Calculated properties

r2SCAN+rVV10 predicts that a surface Ge atom (bonded to H and 2 Ge, and to Zn of the adsorbate; 1.4 Å below the adsorbate-free surface's top heavy atom) beside reacted ZnEt2 (split into C2H5Zn (on Ge and O) and C2H5 (on Si)) on dimerized (100) face of Si0.5Ge0.5, each dimer carrying OH on its silicon atom and H on its germanium atom, with the OH groups zigzagging from side to side along the row (coverage 0.82 per nm²) (remark: one random arrangement of the alloy; other products may be lower) has a bond length Ge-H of 1.55 Å, a shortest bond length Ge-Ge of 2.44 Å, a longest bond length Ge-Ge of 2.45 Å and a bond length Ge-Zn (to the adsorbate) of 2.34 Å.